{"compound": "monolayer of NbOCl2 isostructural with NbOI2", "system": "after relaxation of an initially polar structure", "method": "PBEsol with spin-orbit coupling", "remark": "not checked against measurements", "Ev(S) vs. top-surface vacuum level [eV]": -5.929, "CBM energy at the Y point referenced to the top-surface vacuum level [eV]": -5.160}